First-principles data

With PBEsol, we obtain for a neutral Y-site vacancy in YCo₃Cu₂ in P6/mmm (supercell of 36 atoms) a DOS within ~0.4 eV of EF of 0.963 states/eV per atom, an electron spin polarization in an energy window around EF of -55.53 %, a total magnetic moment per cell of 22.99 μB and a max. atomic spin moment ms of 1.442 μB.

With LDA, we obtain for Fe4Se3S3 in R32 a DOS within ~0.4 eV of EF of 0.842 states/eV per atom, an electron spin polarization in an energy window around EF of -19.83 % and a max. atomic spin moment ms of 0.597 μB.

Calculations on a neutral Te-site vacancy (site 1 of 4) in YSb₄Te₇ in P-3m1 (supercell of 36 atoms) with HSE06+D3(BJ) yield a DOS within ~0.4 eV of EF of 0.232 states/eV per atom.

Calculations on Ba₂CaPt₇B₂ in C2/m with r2SCAN+SOC yield a DOS within ~0.4 eV of EF of 0.236 states/eV per atom.

With LDA, we obtain for delta-TiCu in P4/mmm a DOS within ~0.4 eV of EF of 1.228 states/eV per atom.

Calculations on a Mg atom occupying a Zn lattice site in La₂Rh₃ZnP₄ in P-4m2 (1 of 4 replaced) with r2SCAN+SOC yield a DOS within ~0.4 eV of EF of 0.358 states/eV per atom.

With HSE03, we obtain for a neutral As interstitial in CaNi2SiAs in I4mm (25-atom cell) a DOS within ~0.4 eV of EF of 0.338 states/eV per atom.

With PBEsol, we obtain for Hf₂Al in P6₃/mmc a DOS within ~0.4 eV of EF of 0.862 states/eV per atom, a G_VRH of 63.76 GPa, an aggregate Young's modulus Y (VRH) of 162.3 GPa, a second-order elastic constant C11 of 208.6 GPa, a second-order elastic constant C12 of 105.7 GPa and a second-order elastic constant C13 of 54.54 GPa.